{"compound": "Al", "space_group": "#225", "system": "interstitial O paired with Mo substituting for Al, 108-site supercell", "method": "PBEsol on rescaled r2SCAN geometries", "remark": "not checked against measurements; takes r2SCAN's k-mesh correction, which is too large for this functional; may not be converged with the k-mesh; only an order of magnitude, with no vibrational entropy", "log₁₀ K_pair at 100 °C (dilute-limit equilibrium ratio of pair concentration to the product of isolated-solute concentrations, all per host atom)": 2.3, "log₁₀ K_pair at 400 °C (dilute-limit equilibrium ratio of pair concentration to the product of isolated-solute concentrations, all per host atom)": 1.9}
{"compound": "aqueous cleavage of the Si-O bond of Si(OH)2F-OSiH3 (a cluster model of SiO2) by water (helped by acetic acid)", "system": "3 further explicit waters, etchant at 1 mol/L, associative path", "method": "B3LYP-D4/C-PCM", "remark": "this method missed its lab check", "G(top) − G(bottom) at 25 °C for the two points that set the ωB97M-V barrier [kJ mol⁻¹]": 57.0}
{"compound": "one Sn atom on free-standing pristine monolayer 1T-SnS2", "system": "where it lands", "method": "r2SCAN+rVV10", "Bader charge on the Sn atom [e]": 1.02, "Hirshfeld-partitioned spin magnetization on Sn [μ_B]": 0.00, "total magnetic moment [μ_B]": 0, "d_min(Sn–S) [Å]": 2.60}
{"compound": "formation of acac_ads and H_ads from Hacac_ads on the Pt(111) slab", "system": "Hacac: acetylacetone (enol), acac: acetylacetonate", "method": "harmonic transition-state theory on r2SCAN+rVV10//rev-vdW-DF2", "remark": "the same calculation in rev-vdW-DF2 missed its lab check on barriers", "log₁₀ of the forward rate constant kf (s⁻¹) at 200 °C": 8.1, "log₁₀ of the forward rate constant kf (s⁻¹) at 300 °C": 9.2, "log₁₀ of the forward rate constant kf (s⁻¹) at 400 °C": 10.0, "log10 of the backward rate constant in site⁻¹ s⁻¹ at 300 °C and unit coverages": 9.2, "reactive sticking coefficient at 300 °C (log10)": 0.0}
{"compound": "amorphous SiOCN (hydrogen content 11 at.%, cell composition Si₄₀O₄₀N₁₈C₁₀H₁₄)", "system": "reaction Si-O + HF → Si-F + H-O of one molecule with one Si-O bond, at the bond with the lowest transition state found", "method": "rev-vdW-DF2 on r2SCAN+rVV10 geometries", "remark": "barely checked against measurements; the glass is a bond-switching model; probably about 0.2 eV too low, to judge by coupled cluster on molecules", "barrier height from the molecule's lowest-energy configuration adjacent to the bond [eV]": 0.71}
{"compound": "SiH₂I* → SiH₂* + I* on the Mo/Si-terminated (110) surface of tetragonal MoSi₂", "method": "RPBE//rev-vdW-DF2", "Ea from the adsorbed reactant [eV]": 0.30}
{"compound": "dehydrated amorphous SiO₂ surface exposing strained silicon atoms and bearing 1.4 free OH groups per square nanometer", "system": "surface O atom (bonded to H and Si; donating an H bond to O; 2.5 Å below the adsorbate-free surface's top heavy atom) beside reacted acetic acid (split into C2H3O2 (on Si) and H (on O)), coverage 0.69 per nm²", "method": "r2SCAN+rVV10", "remark": "one small patch, and a learned potential made the glass; the surface is metastable, as it has a lower form; other products may be lower", "O–H bond length [Å]": 0.97, "O–Si bond length [Å]": 1.61, "d(H···O) of the donated H-bond [Å]": 1.73}
{"compound": "two-atom system of uncharged He and W in free space", "system": "lowest electronic state found, relative to the separate atoms", "method": "scalar-relativistic Hartree-Fock", "remark": "not checked against measurements; lacks spin-orbit coupling, which matters here", "interaction energy at a separation of 2 Å [eV]": 0.747, "interaction energy at a separation of 2.2 Å [eV]": 0.492, "interaction energy at a separation of 2.4 Å [eV]": 0.327, "interaction energy at a separation of 2.6 Å [eV]": 0.215, "interaction energy at a separation of 2.8 Å [eV]": 0.139, "interaction energy at a separation of 3 Å [eV]": 0.088}
{"compound": "zinc-blende InP", "space_group": "#216", "system": "Nb substituting for In (NbIn), neutral, 2 unpaired electrons", "method": "r2SCAN + T-matrix and Boltzmann transport", "remark": "this method missed its lab check; leaves out scattering by the defect's spin or reorientation", "κph (T = 300 K, n_def = 1 × 10¹⁷ cm⁻³) [W/(m·K)]": 64.2, "lattice thermal conductivity (LTC) with 1 × 10^18 defects/cm^3 at T = 300 K [W/(m·K)]": 63.7, "κ_lat(300 K) at a defect concentration of 1×10¹⁹ cm⁻³ [W/(m·K)]": 59.3, "κph (T = 300 K, N_def = 1 × 10²⁰ cm⁻³) [W/(m·K)]": 39.9, "lattice part of the thermal conductivity at 300 K with 1 × 10²¹ defects per cm³ [W/(m·K)]": 18.1}
{"compound": "H interstitial in an electrode/dielectric/electrode stack of amorphous HfO₂ between TaN(001)", "system": "3.2 Å inside the electrode from interface 1, 8.0×10¹³ per cm²", "method": "LAK", "remark": "one site in one model", "net atomic charge of H from Bader analysis [e]": -0.61}
{"compound": "amorphous Si3N4 with 4.3 NH2 and 4.3 NH per nm²", "system": "reaction N-H* + Ru(cymene)(chd) → N-Ru(cymene)(chd·H)* (Ru(cymene)(chd) = (1,3-cyclohexadiene)(p-cymene)ruthenium) at a full inhibitor layer of acetylacetone (enol) (bound by Hacac + NH2* → C5H7O2* + NH3; 3.4 per nm²), less one molecule per cell,, 1.16 nm² cell", "method": "r2SCAN+rVV10", "remark": "not checked against measurements; a higher saddle may lie on the way; a spectator ligand has slipped on or left its metal; crowded by its periodic images; from a constrained structure, not a true saddle; its edge-sharing tetrahedra may be unusually reactive; one patch of a glass that a learned potential made; the slab has a lower form", "Ea from the adsorbed state [eV]": 4.83}
{"compound": "amorphous InGaZnO_x (In/Ga/Zn molar ratio 10/1/1)", "system": "O atom (bonded to 4 In; 2.73 Å from the defect) at interstitial H (charge -1; as H on metal; nearest metals In at 2.0 Å, In at 2.0 Å, In at 2.5 Å, In at 3.0 Å and Zn at 3.1 Å)", "method": "DFT-r2SCAN", "remark": "such values missed their lab check; a learned potential made the glass; usually not the lowest form at this charge", "C_Q(¹⁷O) [MHz]": 2.88, "EFG asymmetry parameter η": 0.62}